DFT results

Gd$_2$InGe$_2$ (space group P4/mbm)
functional: r²SCAN
enthalpy of formation: -0.8 eV per atom

La$_4$ScTe$_5$ (space group R-3m)
functional: r²SCAN
enthalpy of formation: -1.7 eV per atom

Zn$_2$ScSbO$_6$ (space group R3)
functional: r²SCAN+rVV10
enthalpy of formation: -2.2 eV per atom

Ti$_2$AlO (space group P6$_3$/mmc)
functional: r²SCAN
enthalpy of formation: -1.6 eV per atom